The (001) surface plane of monoclinic ferrous niobate (FeNb2O6) in C2/m, monoclinic (6.0 Å thick) was studied in HSE06, where its total magnetic moment per atom equals 0.4 μB/atom.